| formula | symmetry | system | theory | D(E) averaged from about 0.2 eV below to about 0.2 eV above E$_F$ [states/eV per atom] |
|---|---|---|---|---|
| Nb3Mo3PbGe | R3 | +1% uniaxial strain along [0001] | HSEsol+SOC | 0.337 |